Relaxed structures from a DFT study of the reaction La-O + H2 → La-H + H-O of one molecule with one La-O bond in amorphous La2Si2O7

They can include metastable forms, forms that only their symmetry keeps from distorting, and reference structures, such as a clean host or a free molecule. Many lattices were held, and may come from another functional. Learned potentials proposed many of the starting structures, and made any amorphous part.

A cell of the film after the reaction (2 H, 20 La, 70 O and 20 Si atoms), relaxed in r2SCAN+rVV10:
112
Lattice="11.8269 -0.1896 -0.4347 -0.1991 11.0832 0.3887 -0.4164 0.3654 11.9932" pbc="T T T"
La 5.798 4.29 0.124
O 10.527 5.762 0.495
O 3.506 3.65 0.778
O 0.697 3.953 0.811
O 4.753 6.598 1.006
La 11.613 1.047 1.346
La 7.809 9.965 1.328
Si 2.145 3.866 1.633
O 6.342 2.581 1.733
O 9.868 8.267 1.729
La 3.958 1.174 1.783
O 7.06 7.718 1.82
O 1.088 8.35 1.832
O 8.569 0.969 1.934
O 1.524 11.043 2.018
La 8.799 6.071 2.15
O 1.947 2.392 2.335
Si 5.775 6.867 2.271
O 3.475 9.614 2.389
Si 7.709 2.184 2.555
O 6.263 5.366 2.648
Si 1.821 9.577 2.598
O 8.801 3.501 2.678
O 5.913 10.26 2.691
O 2.122 4.96 2.815
O 10.94 10.313 3.069
O 11.281 2.445 3.227
Si 10.095 8.917 3.215
Si 4.756 9.322 3.341
O 10.741 5.11 3.392
O 4.98 7.709 3.401
Si 10.202 3.574 3.62
O 8.618 9.402 3.691
La 1.022 6.823 3.767
O 7.234 1.931 4.103
O 4.175 2.077 4.122
O 1.643 9.193 4.164
O 10.861 7.915 4.252
La 1.822 2.997 4.7
La 5.847 4.022 4.718
O 8.341 6.398 4.657
H 1.479 0.656 4.755
H 4.298 1.384 4.797
O 4.632 9.903 4.837
La 7.08 10.623 5.007
O 9.843 3.511 5.189
O 3.63 4.521 5.486
La 11.088 10.472 5.577
O 2.789 7.121 5.669
O 1.1 5.182 5.794
La 10.418 5.721 5.961
O 6.059 6.079 6.013
Si 7.495 6.871 5.964
Si 2.642 5.604 6.204
La 2.798 9.5 6.226
O 8.994 11.076 6.214
O 7.136 8.45 6.295
O 7.282 3.513 6.662
La 9.255 2.018 6.943
O 2.242 2.332 6.917
O -0.243 1.543 7.073
O 6.85 0.27 7.213
O 8.457 6.415 7.248
O 10.419 9.012 7.323
O 3.961 11.173 7.392
Si 1.257 1.202 7.581
O 1.236 10.688 7.616
Si 5.402 0.73 7.73
O 5.25 2.409 7.768
O 3.013 5.524 7.813
O 10.271 4.109 7.97
La 5.058 6.938 8.006
Si 6.531 3.416 8.069
O -0.099 6.969 8.187
La 8.29 9.5 8.249
O 3.265 8.436 8.418
Si 11.084 8.089 8.462
O 6.104 4.799 8.765
O 9.517 0.289 8.854
La 3.039 3.329 8.878
O 1.778 1.311 9.142
O 7.611 2.627 9.095
Si 11.273 3.749 9.191
O 5.113 0.402 9.341
O 6.899 7.749 9.321
O 0.99 4.378 9.537
La 8.433 5.666 9.534
O 9.852 7.721 9.505
O 11.172 2.172 9.577
La 1.778 6.772 9.664
O 0.41 8.944 9.85
La 2.59 10.236 9.83
Si 10.258 0.928 10.117
O 10.521 4.591 10.422
O 4.732 2.825 10.542
O 4.195 6.37 10.493
Si 5.11 1.265 10.748
Si 7.752 2.417 10.757
Si 6.919 8.038 10.949
O 9.182 1.735 11.11
O 6.689 1.238 11.239
O 8.019 9.179 11.24
O 2.769 8.432 11.321
O 5.421 8.646 11.299
O 7.547 3.872 11.354
Si 4.135 7.65 11.526
O 7.192 6.554 11.572
O 0.429 6.685 11.587
O 10.78 11.026 11.554
O 4.06 0.527 11.683
Si 11.269 5.358 11.685
La 10.848 8.554 11.664

A cell of the film after the reaction (2 H, 20 La, 70 O and 20 Si atoms), relaxed in r2SCAN+rVV10:
112
Lattice="11.8146 0.2902 0.0813 0.3112 12.132 0.1225 0.0809 0.1179 11.0929" pbc="T T T"
La 8.971 1.098 0.098
Si 0.412 2.478 0.131
O 6.879 2.614 0.078
O 3.985 8.545 0.277
O 6.631 8.267 0.401
La 8.531 6.839 0.545
Si 5.231 7.466 0.6
O 10.022 8.755 0.668
O 10.859 11.24 0.657
O 11.046 1.887 0.857
Si 3.546 9.991 1.007
La 3.353 3.038 1.062
O 0.981 3.502 1.247
O 4.897 10.822 1.256
La 0.706 5.809 1.4
O 7.865 11.573 1.379
Si 6.924 3.171 1.647
O 7.47 4.707 1.775
La 0.825 11.928 1.949
O 5.428 2.797 2.159
O 3.221 5.165 2.221
O 5.101 7.152 2.2
O 7.924 2.105 2.37
O 2.856 1.108 2.528
O 2.828 9.666 2.453
La 5.711 0.305 2.578
La 9.64 10.277 2.579
O 1.367 7.447 2.677
O 8.359 7.821 2.829
Si 4.229 6.06 3.083
O 12.015 10.086 3.057
O 10.784 5.968 3.169
Si 1.518 8.91 3.241
O 10.386 12.316 3.275
O 6.742 9.951 3.448
O 5.396 5.173 3.883
La 7.912 5.618 3.907
Si 2.709 0.448 4.014
Si 7.534 8.662 3.964
H 9.337 3.646 4.079
O 3.643 6.999 4.239
O 1.585 11.848 4.245
O 4.307 11.603 4.342
La 4.598 9.221 4.371
La 8.97 1.478 4.497
O 6.623 0.554 4.651
Si 11.146 6.106 4.725
O 6.644 7.639 4.793
O 2.025 8.987 4.792
H 9.794 4.32 4.898
O 8.805 9.332 4.878
O 2.656 1.563 5.227
O 4.689 3.127 5.283
O 0.758 5.345 5.254
O 10.868 7.649 5.27
Si 5.38 4.581 5.424
O 9.968 5.2 5.512
O 6.974 4.397 5.723
Si 9.706 8.528 5.977
Si 6.253 0.474 6.22
Si 3.777 2.189 6.21
La 2.514 6.883 6.246
La 0.867 10.488 6.242
O 4.553 5.427 6.506
O 10.767 12.293 6.585
O 10.273 2.708 6.715
O 4.543 9.13 6.72
O 4.803 1.018 6.762
O 7.596 1.171 6.825
O 8.76 7.506 6.811
O 6.557 11.019 6.882
O 10.373 9.563 6.993
La 0.588 3.646 7.066
O 1.218 8.384 7.44
Si 10.787 1.371 7.531
O 3 2.809 7.472
La 8.371 3.873 7.669
Si 5.612 9.853 7.668
O 0.532 1.342 7.759
La 8.969 11.369 7.918
O 2.236 11.035 7.956
O 1.309 5.569 8.117
Si 7.83 7.508 8.18
O 6.856 8.849 8.172
O 10.468 5.166 8.324
O 7.148 6.06 8.269
O 6.345 3.128 8.682
O 3.386 6.909 8.69
La 11.249 7.595 8.693
O 9.871 1.03 8.823
La 2.725 0.709 8.944
La 5.039 5.126 8.871
O 4.97 10.496 9.008
La 2.48 9.192 9.265
Si 2.227 5.987 9.415
O 8.874 7.723 9.396
O 6.981 0.652 9.639
O 11.684 9.705 9.721
Si 6.166 2.041 9.877
Si 10.461 4.611 9.865
O 9.148 3.711 10.017
O 11.832 3.69 9.95
O 9.154 10.636 10.053
O 2.894 4.746 10.183
O 4.606 1.851 10.28
O 1.304 6.996 10.297
O 5.379 6.252 10.841
Si 10.543 10.108 10.768
La 6.774 10.598 10.757
O 1.732 1.615 10.866
O 10.622 5.865 10.892
O 2.541 10.824 11.152

A cell of the film with the gas or its products, at a minimum along the reaction's path (2 H, 20 La, 70 O and 20 Si atoms), relaxed in r2SCAN+rVV10:
112
Lattice="11.8269 -0.1896 -0.4347 -0.1991 11.0832 0.3887 -0.4164 0.3654 11.9932" pbc="T T T"
La 5.888 4.344 0.074
Si -0.055 5.232 0.279
H 8.316 5.024 0.712
O 3.611 3.664 0.825
O 0.77 3.916 0.838
O 10.785 5.854 0.82
O 4.833 6.528 0.975
H 8.379 4.478 1.221
La 7.802 10.024 1.179
La 11.541 1.087 1.26
O 9.994 8.687 1.502
Si 2.211 3.723 1.639
O 7.096 7.785 1.728
O 8.73 0.992 1.842
O 6.568 2.695 1.778
La 4.353 1.382 1.86
O 1.038 10.674 1.873
O 2.032 2.179 2.207
Si 5.83 6.932 2.228
O 1.456 8.18 2.201
La 9.015 6.431 2.546
Si 7.918 2.177 2.58
O 3.385 10.017 2.708
O 5.903 10.394 2.669
O 9.012 3.452 2.774
O 6.359 5.513 2.775
Si 1.769 9.648 2.848
O 2.156 4.743 2.902
Si 10.14 9.138 3.072
O 11.525 2.48 3.233
O 4.888 7.846 3.184
O 10.844 10.574 3.303
Si 4.773 9.452 3.354
O 8.59 9.278 3.542
O 10.845 5.107 3.587
Si 10.399 3.533 3.694
La 1.036 6.623 3.823
O 4.292 2.332 3.905
O 10.855 7.909 3.881
O 7.418 1.839 4.098
O 1.495 9.617 4.451
La 2.143 2.906 4.631
La 5.876 3.942 4.621
O 8.54 6.358 4.836
O 4.831 9.771 4.932
La 7.166 10.542 4.989
O 10.02 3.384 5.257
O 3.703 4.505 5.556
O 2.744 7.032 5.708
La 11.116 10.281 5.687
O 1.132 5.029 5.86
O 6.143 6.107 6.002
Si 7.596 6.848 6.069
La 10.487 5.513 6.177
O 9.029 10.941 6.248
Si 2.64 5.509 6.264
O 7.318 8.44 6.316
La 2.984 9.366 6.29
O 7.276 3.488 6.62
La 9.195 1.933 6.875
O 2.211 2.266 6.906
O 6.853 0.278 7.137
O -0.259 1.386 7.119
O 8.496 6.339 7.371
O 10.417 8.896 7.408
O 1.326 10.664 7.405
Si 1.263 1.109 7.569
O 3.958 11.045 7.574
Si 5.431 0.718 7.731
O 5.207 2.385 7.716
O 2.987 5.437 7.87
Si 6.512 3.376 8.017
La 5.062 6.786 7.979
O 10.221 3.984 8.139
La 8.296 9.54 8.325
O -0.217 6.856 8.402
O 3.275 8.332 8.462
Si 11.058 8.056 8.624
O 9.577 0.405 8.761
O 6.098 4.741 8.752
La 2.985 3.245 8.918
O 7.526 2.476 9.008
O 1.792 1.155 9.121
O 6.786 7.823 9.176
O 5.243 0.421 9.359
Si 11.267 3.745 9.357
O 0.98 4.362 9.592
La 8.468 5.734 9.613
La 1.775 6.721 9.681
O 9.87 7.816 9.73
O 11.282 2.192 9.828
O 0.482 8.94 9.856
La 2.784 10.178 9.854
Si 10.265 0.94 10.091
O 4.128 6.293 10.515
O 4.683 2.815 10.573
O 10.55 4.681 10.564
Si 7.724 2.396 10.656
Si 5.104 1.262 10.76
Si 6.761 8.144 10.791
O 9.132 1.709 11.049
O 7.724 9.405 11.016
O 7.547 3.894 11.129
O 5.239 8.654 11.178
O 6.657 1.315 11.317
O 7.093 6.666 11.386
O 2.681 8.369 11.402
Si 4.057 7.581 11.534
O 10.704 10.97 11.478
O 4.073 0.457 11.654
O 0.55 6.677 11.685
La -0.451 8.898 12.276

A cell of the film with the gas or its products, at a minimum along the reaction's path (2 H, 20 La, 70 O and 20 Si atoms), relaxed in r2SCAN+rVV10:
112
Lattice="11.8269 -0.1896 -0.4347 -0.1991 11.0832 0.3887 -0.4164 0.3654 11.9932" pbc="T T T"
La 5.849 4.315 0.16
H 9.948 3.115 0.465
O 10.646 5.892 0.615
O 0.848 4.15 0.736
O 3.602 3.729 0.846
H 10.397 3.414 0.978
O 4.806 6.607 1.032
La 11.582 1.109 1.329
La 7.774 10.012 1.328
Si 2.211 3.96 1.636
O 9.804 8.418 1.672
O 1.725 0.071 1.815
O 6.431 2.636 1.787
O 8.669 1.03 1.871
La 4 1.287 1.919
O 7.099 7.754 1.878
O 1.028 8.459 1.977
O 1.885 2.488 2.278
La 8.859 6.133 2.273
Si 5.819 6.88 2.303
O 3.424 9.618 2.503
Si 7.793 2.184 2.583
O 6.333 5.388 2.664
O 5.892 10.268 2.727
O 8.833 3.52 2.805
Si 1.78 9.674 2.75
O 2.178 5.022 2.857
O 10.983 10.372 3.091
Si 10.102 8.995 3.167
O 11.31 2.394 3.325
O 4.99 7.708 3.417
Si 4.743 9.319 3.381
O 10.807 5.082 3.456
Si 10.256 3.555 3.711
O 8.665 9.498 3.742
La 1.023 6.854 3.805
O 4.135 2.333 3.939
O 7.31 1.835 4.109
O 10.835 7.896 4.124
O 1.588 9.365 4.337
La 2.012 3.085 4.627
La 5.784 3.888 4.631
O 8.403 6.434 4.701
O 4.658 9.848 4.902
La 7.021 10.588 5.075
O 9.881 3.523 5.278
O 3.649 4.549 5.55
La 10.939 10.432 5.59
O 2.786 7.117 5.696
O 1.111 5.186 5.819
La 10.442 5.712 6.024
O 6.074 6.043 6.009
Si 7.501 6.834 5.993
Si 2.638 5.609 6.254
La 2.884 9.415 6.325
O 8.913 11.022 6.339
O 7.14 8.407 6.361
O 11.489 1.334 6.626
O 7.222 3.434 6.653
O 2.149 2.354 6.865
La 9.209 2.025 6.967
O 6.74 0.198 7.228
O 8.453 6.352 7.279
O 10.399 8.933 7.282
O 1.181 10.778 7.251
Si 1.183 1.197 7.494
O 3.82 11.113 7.656
Si 5.34 0.7 7.815
O 5.179 2.377 7.791
O 3.01 5.515 7.859
La 5.109 6.877 8.017
Si 6.481 3.371 8.062
O 10.233 4.102 8.057
O -0.082 6.95 8.241
La 8.289 9.505 8.301
Si 11.106 8.099 8.471
O 3.293 8.392 8.487
O 9.621 0.297 8.837
O 6.109 4.764 8.77
La 2.973 3.288 8.866
O 1.69 1.219 9.053
O 7.53 2.532 9.086
Si 11.269 3.805 9.266
O 5.158 0.413 9.441
O 6.913 7.729 9.351
La 8.439 5.666 9.546
O 9.879 7.774 9.532
O 0.991 4.403 9.557
O 11.187 2.249 9.732
La 1.828 6.802 9.684
O 0.453 9.032 9.767
La 2.648 10.26 9.899
Si 10.285 0.947 10.133
O 10.558 4.731 10.465
O 4.244 6.382 10.527
O 4.675 2.859 10.558
Si 7.704 2.387 10.743
Si 5.051 1.307 10.819
Si 6.956 8.054 10.973
O 9.107 1.649 11.078
O 8.024 9.239 11.211
O 6.617 1.298 11.35
O 7.584 3.872 11.295
O 5.462 8.663 11.34
O 2.812 8.446 11.365
O 7.262 6.585 11.616
O 0.425 6.878 11.558
Si 4.179 7.66 11.557
O 10.83 11.077 11.584
O 3.973 0.559 11.708
La 10.85 8.646 11.689
Si -0.494 5.709 12.137

A cell of the film after the reaction (2 H, 20 La, 70 O and 20 Si atoms), relaxed in r2SCAN+rVV10:
112
Lattice="11.8269 -0.1896 -0.4347 -0.1991 11.0832 0.3887 -0.4164 0.3654 11.9932" pbc="T T T"
Si 11.574 4.777 -0.212
La 5.95 4.372 -0.014
H 9.386 4.36 0.306
La 0.3 8.724 0.427
O 10.124 4.989 0.543
O 3.503 3.622 0.719
O 0.658 3.73 0.782
O 4.76 6.45 0.995
H 7.577 4.976 1.21
La 7.842 9.955 1.248
La 11.479 1.067 1.289
Si 2.139 3.645 1.578
O 6.542 2.662 1.742
O 6.94 7.758 1.7
O 10.383 8.03 1.693
La 4.393 1.494 1.789
O 1.112 10.753 1.755
O 8.691 0.939 1.955
O 2.005 2.136 2.222
Si 5.66 6.967 2.281
La 8.701 6.208 2.487
Si 7.872 2.196 2.588
O 1.545 8.438 2.608
O 8.978 3.457 2.713
O 5.969 10.413 2.669
O 2.072 4.7 2.806
O 3.424 10.287 2.801
Si 1.801 9.994 2.996
O 6.113 5.671 3.099
O 4.674 7.986 3.067
Si 10.273 8.819 3.139
O 10.834 10.345 3.092
O 11.474 2.454 3.222
O 10.815 5.125 3.403
O 8.673 8.998 3.412
Si 4.775 9.567 3.363
Si 10.37 3.56 3.624
La 1.026 6.553 3.743
O 4.279 2.422 3.88
O 7.38 1.898 4.12
O 11.061 7.98 4.318
La 2.148 2.861 4.62
O 1.557 10.398 4.553
La 5.839 3.976 4.72
O 8.465 6.262 4.848
La 7.286 10.54 4.891
O 4.911 9.792 4.951
O 10.002 3.481 5.189
O 3.646 4.54 5.612
La 11.219 10.298 5.628
O 2.665 7.082 5.685
O 1.072 5.061 5.804
La 10.498 5.623 6.088
O 6.105 6.206 6.128
Si 7.585 6.883 6.074
O 9.124 11.006 6.118
O 7.447 8.502 6.197
Si 2.561 5.559 6.265
La 3.005 9.411 6.273
O 7.328 3.571 6.696
La 9.253 1.975 6.806
O 2.309 2.212 6.9
O 6.948 0.313 7.066
O -0.169 1.387 7.143
O 8.513 6.43 7.381
O 10.504 9.021 7.458
O 1.394 10.616 7.508
Si 1.347 1.085 7.605
O 4.071 10.955 7.635
Si 5.542 0.683 7.735
O 5.295 2.349 7.727
O 10.396 3.913 7.92
O 2.861 5.505 7.88
Si 6.556 3.391 8.077
La 4.966 6.775 8.058
La 8.32 9.578 8.254
O -0.286 6.881 8.473
O 3.158 8.304 8.499
Si 11.028 8.113 8.675
O 9.511 0.443 8.775
O 6.022 4.715 8.827
La 3.109 3.253 8.875
O 1.928 1.152 9.145
O 7.609 2.571 9.082
O 6.633 8.066 9.067
Si 11.368 3.649 9.174
O 5.427 0.374 9.366
O 1.081 4.296 9.558
La 8.501 5.839 9.594
O 11.348 2.113 9.702
O 9.772 7.885 9.7
La 1.658 6.682 9.762
La 2.891 10.15 9.857
O 0.461 8.897 9.977
Si 10.277 0.937 10.074
O 10.633 4.633 10.312
O 3.984 6.274 10.528
O 4.768 2.75 10.558
Si 7.839 2.46 10.72
Si 6.614 8.232 10.704
Si 5.246 1.218 10.764
O 9.273 1.81 11.093
O 5.06 8.635 11.13
O 7.579 9.451 11.077
O 7.747 3.96 11.247
O 6.971 6.717 11.169
O 6.791 1.351 11.348
O 2.533 8.298 11.524
O 10.628 10.933 11.494
Si 3.941 7.531 11.584
O 4.236 0.39 11.661
O 0.172 6.675 12.145

A cell of the film with the gas or its products, at a minimum along the reaction's path (2 H, 20 La, 70 O and 20 Si atoms), relaxed in r2SCAN+rVV10:
112
Lattice="11.8269 -0.1896 -0.4347 -0.1991 11.0832 0.3887 -0.4164 0.3654 11.9932" pbc="T T T"
La 5.981 4.274 0.022
Si 0.044 5.313 0.248
O 1.646 5.225 0.6
O 3.838 3.624 0.9
O 11.077 5.935 0.962
O 4.854 6.484 0.974
La 11.514 1.136 1.288
La 7.779 9.96 1.321
O 6.565 2.634 1.641
Si 2.482 4.17 1.571
O 9.711 8.363 1.637
O 0.986 8.651 1.657
O 8.771 0.99 1.822
La 3.984 1.299 1.836
O 1.609 2.835 1.939
O 7.103 7.695 1.859
O 1.758 0.197 2.093
La 8.876 6.08 2.304
Si 5.813 6.828 2.274
O 3.415 9.658 2.326
Si 7.853 2.145 2.505
Si 1.771 9.677 2.649
O 6.366 5.366 2.7
O 5.89 10.225 2.692
O 8.936 3.437 2.802
O 2.59 4.998 2.967
O 11.066 10.248 2.988
Si 10.125 8.925 3.11
La 0.982 6.739 3.261
O 4.914 7.696 3.305
Si 4.673 9.309 3.29
O 10.969 4.886 3.427
O 11.239 2.144 3.519
O 4.043 2.341 3.831
Si 10.295 3.446 3.801
O 8.765 9.518 3.797
O 10.827 7.675 3.898
O 7.264 1.787 3.985
O 1.684 8.964 4.118
La 2.026 3.154 4.52
La 5.773 3.887 4.618
O 8.445 6.414 4.602
O 4.53 9.857 4.804
La 6.921 10.59 5.049
O 9.934 3.622 5.369
La 10.766 10.779 5.378
O 3.685 4.493 5.621
O 1.289 5.635 5.567
La 10.625 5.965 5.744
Si 7.568 6.762 5.941
O 8.973 0.112 5.957
O 6.177 5.944 5.991
O 3.478 7.135 6.053
Si 2.78 5.698 6.237
O 7.211 8.344 6.256
La 2.761 9.365 6.269
O 7.205 3.352 6.598
O 1.146 11.114 6.643
O 11.408 1.384 6.719
O 1.962 2.614 6.808
O 10.548 9.09 7.039
La 9.256 2.132 7.109
O 8.618 6.284 7.154
Si 1.163 1.277 7.303
O 6.335 11.191 7.472
O 3.652 11.09 7.582
Si 5.182 0.69 7.699
O 5.09 2.375 7.673
O 2.834 5.458 7.891
Si 6.425 3.33 7.994
La 5.033 6.852 7.98
O -0.074 7.05 8.104
La 8.292 9.528 8.113
Si 11.118 8.236 8.29
O 3.167 8.405 8.556
O 6.137 4.74 8.701
O 9.747 0.195 8.825
O 1.751 1.088 8.813
La 2.906 3.272 8.849
O 10.148 3.891 8.836
O 7.416 2.409 9.003
O 9.78 8.006 9.237
O 5.038 0.458 9.346
O 6.939 7.717 9.272
La 8.617 5.694 9.428
H 6.892 10.953 9.646
La 1.681 6.723 9.718
O 0.428 9.046 9.731
Si 11.367 3.505 9.838
O 0.996 4.267 9.871
La 2.643 10.194 9.957
Si 10.301 0.778 10.191
H 7.289 10.583 10.157
O -0.345 2.081 10.456
O 4.681 2.882 10.48
O 4.205 6.278 10.461
O 11.309 6.376 10.481
Si 7.709 2.361 10.642
Si 5.034 1.33 10.742
Si 6.963 7.979 10.898
O 9.101 1.616 10.962
O 7.681 3.866 11.141
O 6.593 1.309 11.297
O 5.44 8.542 11.264
O 8.043 9.123 11.265
O 10.943 3.982 11.41
O 2.745 8.273 11.394
O 7.371 6.532 11.541
Si 4.153 7.534 11.507
O 3.956 0.582 11.641
La 10.609 8.579 11.556
O 10.614 10.9 11.769

A cell of the film after the reaction (2 H, 20 La, 70 O and 20 Si atoms), relaxed in r2SCAN+rVV10:
112
Lattice="11.8269 -0.1896 -0.4347 -0.1991 11.0832 0.3887 -0.4164 0.3654 11.9932" pbc="T T T"
La 5.983 4.224 0.103
O 10.573 10.732 0.24
Si 0.042 5.34 0.346
O 1.624 5.308 0.8
O 3.834 3.618 0.949
O 11.03 5.992 1
O 4.861 6.44 0.97
La 7.791 9.994 1.274
La 11.545 1.205 1.438
O 0.926 8.747 1.596
O 6.507 2.547 1.74
Si 2.516 4.195 1.676
O 9.689 8.461 1.65
O 8.797 1.011 1.752
La 4.044 1.281 1.86
O 7.1 7.722 1.865
O 1.791 0.222 2.135
O 1.622 2.887 2.068
La 8.908 6.124 2.337
Si 5.824 6.826 2.253
O 3.387 9.622 2.279
Si 7.84 2.054 2.549
Si 1.748 9.691 2.635
O 6.399 5.367 2.672
O 5.88 10.159 2.751
O 8.859 3.377 2.924
O 2.709 5.003 3.071
Si 10.159 8.947 3.144
La 1.007 6.72 3.208
O 11.133 10.248 3.151
O 4.894 7.654 3.292
Si 4.611 9.263 3.271
O 10.94 4.823 3.419
O 11.179 2.104 3.666
O 10.816 7.603 3.816
O 4.054 2.326 3.874
Si 10.241 3.428 3.879
O 8.818 9.507 3.902
O 7.289 1.546 3.997
O 1.679 8.91 4.071
La 2.033 3.108 4.601
La 5.712 3.928 4.574
O 8.494 6.367 4.68
O 4.422 9.777 4.798
H 8.264 1.183 5.127
La 6.839 10.206 5.098
La 10.68 10.915 5.448
O 9.929 3.64 5.451
O 1.26 5.659 5.498
O 3.641 4.469 5.709
La 10.674 5.96 5.723
O 8.782 0.586 5.789
O 6.189 5.962 6.011
O 3.447 7.138 6.03
Si 7.645 6.654 6.055
Si 2.719 5.716 6.233
O 1.279 0.177 6.253
La 2.632 9.338 6.297
O 7.413 8.249 6.408
O 7.072 3.321 6.488
O 1.752 2.721 6.911
O 11.29 1.298 7.025
O 10.428 9.278 7.137
O 8.651 6.004 7.234
Si 1.082 1.323 7.436
La 9.275 2.412 7.379
O 6.121 10.641 7.396
O 5.127 2.042 7.596
Si 5.17 0.393 7.731
O 3.533 10.922 7.738
Si 6.198 3.283 7.827
O 2.638 5.523 7.873
La 4.974 6.845 7.975
O -0.099 7.203 8.022
O 5.315 4.512 8.338
Si 11.079 8.345 8.293
H 8.112 0.718 8.354
La 8.214 9.66 8.416
O 3.091 8.341 8.57
La 3.059 3.352 8.796
O 1.811 1.094 8.873
O 7.315 2.934 8.993
O 10.418 3.897 8.989
O 9.777 7.95 9.241
O 6.957 7.57 9.278
O 5.186 0.244 9.39
La 8.887 5.753 9.552
La 1.615 6.71 9.705
O 10.091 10.63 9.729
O 0.424 9.042 9.76
La 2.639 10.161 10.001
O 1.19 4.176 10.116
Si 10.356 0.73 10.383
O 9.151 1.814 10.354
Si 7.714 2.482 10.533
O 4.744 2.753 10.507
Si -0.271 3.602 10.486
O 4.172 6.167 10.472
O 11.276 6.339 10.536
Si 5.161 1.211 10.733
O -0.205 1.977 10.772
Si 6.927 7.928 10.883
O 7.907 9.203 11.127
O 6.766 1.28 11.166
O 5.386 8.446 11.206
O 7.723 3.87 11.306
O 2.708 8.184 11.398
Si 4.113 7.441 11.49
La 10.561 8.774 11.509
O 11.031 3.962 11.575
O 7.435 6.559 11.613
O 4.186 0.461 11.739

A cell of the film with the gas or its products, at a minimum along the reaction's path (2 H, 20 La, 70 O and 20 Si atoms), relaxed in r2SCAN+rVV10:
112
Lattice="11.6534 -0.298 -0.0912 -0.302 11.5676 0.1782 -0.0929 0.1776 11.7196" pbc="T T T"
O 10.68 2.73 0.077
O 1.002 4.843 0.11
La 6.58 5.56 0.139
O 4.735 3.527 0.302
O 1.52 2.297 0.592
La 8.121 2.031 0.757
Si 0.446 3.47 0.829
La 9.26 8.859 0.862
O 9.561 -0.215 0.977
O 10.844 6.036 1.306
La 3.222 7.423 1.251
O 5.509 7.975 1.285
H 11.375 9.825 1.461
O 3.747 10.664 1.518
O 5.915 1.479 1.736
Si 5.284 2.956 1.701
O 6.579 3.928 2.009
O 7.508 6.592 2.187
O 0.296 3.809 2.446
Si 6.574 7.93 2.514
O 7.564 9.232 2.466
Si 9.689 0.109 2.573
O 3.633 5.672 2.584
O 10.909 1.229 2.675
O 9.218 3.27 2.687
O 4.209 3.078 2.947
Si 10.875 6.45 2.874
O 8.3 0.775 3.002
O 10.158 7.888 2.959
Si 3.142 10.462 3.013
Si 10.68 2.808 3.144
O 2.513 8.932 3.071
O 1.85 11.459 3.105
H 1.557 7.522 3.39
O 0.8 6.913 3.567
Si 3.953 4.575 3.696
O 9.894 10.486 3.677
La 7.799 4.836 3.789
O 10.315 5.372 3.903
La 0.303 9.75 3.851
La 6.246 0.796 4.15
O 6.14 7.854 4.083
La 1.982 1.758 4.242
O 4.178 10.801 4.181
O 2.648 4.151 4.62
O 5.228 4.902 4.641
O 11.133 2.765 4.714
La 8.478 8.946 4.729
O 7.14 2.566 5.527
La 0.663 5.085 5.476
O 3.737 1.616 5.597
O 8.137 6.746 5.703
O 10.698 8.564 5.656
O 7.981 11.112 5.668
O 0.997 11.169 5.695
O 8.758 4.356 6.165
La 5.67 6.992 6.261
La 9.615 1.463 6.457
O 3.406 6.089 6.522
O 1.233 7.539 6.513
O 5.667 11.26 6.508
O 10.637 6.136 6.609
Si 9.01 5.869 6.742
O 3.665 8.66 6.729
Si 7.405 3.541 6.813
Si 11.332 7.636 6.775
La 3.452 11.028 6.845
O 0.872 1.603 6.906
La 4.061 3.659 6.856
Si 7.087 10.702 6.977
O 6.255 4.614 7.115
Si 2.749 7.417 7.148
Si 0.344 11.51 7.17
O 7.247 9.108 7.267
O 10.424 11.085 7.327
O 1.688 3.961 7.39
O 10.834 3.077 7.749
O 8.049 0.045 8.001
Si 0.699 2.837 8.001
O 8.094 2.764 8.023
O 1.362 10.842 8.242
O 8.654 6.066 8.281
O 11.158 8.135 8.263
O 4.386 1.909 8.66
O 5.259 7.143 8.715
O 2.633 7.246 8.804
O 4.783 10.84 9.042
O 3.813 4.812 9.172
La 8.95 8.399 9.154
Si 3.981 6.389 9.41
Si 5.097 0.743 9.521
O 0.961 2.32 9.502
Si 7.997 0.267 9.636
La 9.53 4.014 9.643
La 0.977 9.252 10.031
O 6.613 1.073 10.071
O 9.205 1.184 10.17
O 10.632 6.065 10.401
La 5.594 8.941 10.378
O 7.596 10.319 10.4
La 3.012 3.04 10.546
O 10.455 9.595 10.614
O 4.166 0.684 10.899
O 4.224 6.725 10.986
O 7.67 7.679 10.962
O 3.356 9.509 11.092
La 11.377 0.488 11.224
O 7.848 4.084 11.159
O 1.496 11.225 11.451
Si -0.02 6.4 11.725
Si 3.054 10.979 11.74
O 1.051 7.612 11.757
